Compound  System  Functional  Remark  net growth per cycle (GPC) of Co at 300 °C [atoms/nm²]  net growth per cycle (GPC) of Co at 400 °C [atoms/nm²]
thermal ALD of Co on Co(0001) from Co(CH2CHCH2)(CO)3, then HCHO  doses: 10 Pa for 2 s then 100 Pa for 10 s, with 5 s purges  a mean-field microkinetic model on r²SCAN+rVV10//rev-vdW-DF2 (worse than guessing on published processes)  this model missed its lab check; the model has no sink for the precursor's carbon, so any that stays limits growth; saturation is unsure, as dense layers rebuild the surface; unlimited, CVD-like growth from an endless supply of gas, with solid C favoured; the precursor alone deposits more if its residues can form a compound  9.4  20